DFT-PBEsol gives the (11-20) surface of LuBiO3 in R3c (11.8 Å film) a surface formation energy of 1.07 J m⁻².
DFT (r2SCAN) predicts that the (001) surface of Y2Al in Pnma (14.1 Å film) has a D(E) averaged from about 0.2 eV below to about 0.2 eV above EF of 0.935 states/eV per atom.
optB88-vdW gives the (11-20) surface of HfTi3As2P2 in P3m1 (5.3 Å film) a D(E) averaged from about 0.2 eV below to about 0.2 eV above EF of 0.546 states/eV per atom.
DFT (LDA) predicts that the (0 0 1) facet of ScMnGe (scandium manganese germanide) in P4/nmm (20.2 Å film) has a net magnetization of 0.72 μB per atom.
MN12-SX predicts that Sr3AsSb in Pmmn has a calculated max. energy gap near EF of 1.505 eV and a calculated HOMO-LUMO gap of 1.505 eV.
DFT (r2SCAN) predicts that B4AlSbP2As2 in Imm2 has a mean Sb–neighbor distance (2 nearest neighbors) of 2.391 Å.
hybrid DFT (HSE06) predicts that the (10-10) facet of NiGaF6 (nickel gallium fluoride) in R-3 (5.6 Å film) has a maximum site-projected spin moment of 2.188 μ_B.
r2SCAN+rVV10+SOC predicts that K2PbSnAs2 (potassium lead tin arsenide) in P3m1 has a hole eff. mass (directional harmonic avg.) of 0.280 m_0.